Computed values

With PBEsol, we obtain for Cu2SiTe3 [Fdd2] a volume of 25 Å³ per atom. With r²SCAN, we obtain for LaPtAl [Pnma] (remark: doubtful: it includes the strain energy of another functional's geometry) a formation energy of -1.1 eV per atom.